Simulation summary

r2SCAN on r2SCAN+rVV10 geometries gives a C atom (in C2F3O2; bonded to 3 F and C) of the adsorbed product of the step OH* + CF3COOH → O2CCF3* + H2O on hydroxylated β-Ga<sub>2</sub>O<sub>3</sub>(010) surface with 5.8 terminal and 5.8 bridging OH groups per nm² (surface coverage 0.73 nm⁻²) (remark: the product may have lower forms) a ground-state Bader charge of C of 1.90 e, a q<sub>Bader</sub>(C) with the core hole (hole charge included) of 0.93 e and a Bader electrons gained by the adsorbate upon core-hole creation (overestimates the charge transfer) of 0.13. r2SCAN on r2SCAN+rVV10 geometries predicts that a C atom (in C10H14IrO4; bonded to H and 2 C; one of 2 alike) of the adsorbed product of the step O-H* + Ir(acac)3 → O-Ir(acac)2* + Hacac on (-111)-oriented monoclinic HfO<sub>2</sub> after surface hydroxylation (2.3 × 10¹⁴ terminal and 2.3 × 10¹⁴ bridging OH groups/cm²) (surface coverage 0.76 nm⁻²) (remark: the product may have lower forms) has a ground-state Bader charge of C of 0.07 e, a q<sub>Bader</sub>(C) with the core hole (hole charge included) of -1.26 e, a Bader electrons gained by the adsorbate upon core-hole creation (overestimates the charge transfer) of 0.15 and a peak-to-peak variation of the initial-state carbon 1s shift among like atoms of 0.27 eV. r2SCAN on r2SCAN+rVV10 geometries predicts that a C atom (bonded to 2 H and 2 C) of intact adsorbed EtCOOH on bare TiO<sub>2</sub> anatase (101) surface (surface coverage 0.86 nm⁻²) has a ground-state Bader charge of C of 0.01 e, a q<sub>Bader</sub>(C) with the core hole (hole charge included) of -1.06 e and a Bader electrons gained by the adsorbate upon core-hole creation (overestimates the charge transfer) of 0.11. r2SCAN on r2SCAN+rVV10 geometries gives a C atom (bonded to 2 H and 2 C) of intact adsorbed EtCOOH on Ir(111)-(2×2) with 0.25 ML of O in fcc sites (surface coverage 0.98 nm⁻²) (remark: at best metastable, as a reacted form is lower; the hole is probably overscreened in this small cell) a q<sub>Bader</sub>(C) with the core hole (hole charge included) of -1.07 e and a Bader electrons gained by the adsorbate upon core-hole creation (overestimates the charge transfer) of 0.37. r2SCAN on r2SCAN+rVV10 geometries gives a C atom (bonded to 3 H and C; C-C 1.53 Å; one of 3 alike) of intact adsorbed Hf(NEtMe)4 on half-monolayer (2×1) phase of O in triply coordinated sites on Mo(110) (surface coverage 0.55 nm⁻²) (remark: at best metastable, as a reacted form is lower) a ground-state Bader charge of C of 0.01 e, a q<sub>Bader</sub>(C) with the core hole (hole charge included) of -1.10 e, a Bader electrons gained by the adsorbate upon core-hole creation (overestimates the charge transfer) of 0.41 and a peak-to-peak variation of the initial-state carbon 1s shift among like atoms of 0.18 eV. r2SCAN on r2SCAN+rVV10 geometries gives a C atom (in C8H24HfN4; bonded to 3 H and N; C-N 1.48 Å; one of 2 alike) of reacted Hf(NMe2)4 (turned into C8H24ClHfN4 (with Cl from the slab, on Ge)) on Ge(100)-(2×1), with one Cl on each dimer atom (coverage 0.78 per nm²) (remark: other products may be lower) a ground-state Bader charge of C of 0.26 e, a q<sub>Bader</sub>(C) with the core hole (hole charge included) of -0.82 e, a Bader electrons gained by the adsorbate upon core-hole creation (overestimates the charge transfer) of 0.20 and a peak-to-peak variation of the initial-state carbon 1s shift among like atoms of 0.18 eV. r2SCAN on r2SCAN+rVV10 geometries predicts that a C atom (in C5H14OSbSiTe; bonded to 2 H, O and C) of the adsorbed product of the step O-Sb(OEt)2* + Te(SiMe3)2 → O-Sb(OEt)(Te(SiMe3))* + SiMe3(OEt) (earlier: Sb(OEt)3 binds at O-H and loses OEt as EtOH) on α-cristobalite SiO<sub>2</sub>(101) with 4.9 Q³ silanols/nm² (surface coverage 0.61 nm⁻²) (remark: the product may have lower forms) has a ground-state Bader charge of C of 0.47 e. r2SCAN on r2SCAN+rVV10 geometries gives a C atom (in C9H21O3Ti; bonded to H, O and 2 C; one of 3 alike) of the adsorbed product of the step Si-H* + Ti(OiPr)4 → Si-Ti(OiPr)3* + iPrOH on Si<sub>0.5</sub>Ge<sub>0.5</sub>(100)-(2×1):H with one H per dimer atom (surface coverage 0.82 nm⁻²) (remark: one random arrangement of the alloy; the product may have lower forms) a ground-state Bader charge of C of 0.53 e, a q<sub>Bader</sub>(C) with the core hole (hole charge included) of -0.54 e, a Bader electrons gained by the adsorbate upon core-hole creation (overestimates the charge transfer) of 0.20 and a peak-to-peak variation of the initial-state carbon 1s shift among like atoms of 0.21 eV. r2SCAN on r2SCAN+rVV10 geometries predicts that a C atom (in C3H9Si; bonded to 3 H and Si; one of 3 alike) of reacted SiMe3F (split into C3H9Si (on O) and F (on Zr)) on clean m-ZrO<sub>2</sub>(-111) (surface coverage 0.75 nm⁻²) (remark: other products may be lower) has a ground-state Bader charge of C of -0.77 e, a q<sub>Bader</sub>(C) with the core hole (hole charge included) of -1.42 e, a Bader electrons gained by the adsorbate upon core-hole creation (overestimates the charge transfer) of 0.13 and a peak-to-peak variation of the initial-state carbon 1s shift among like atoms of 0.36 eV.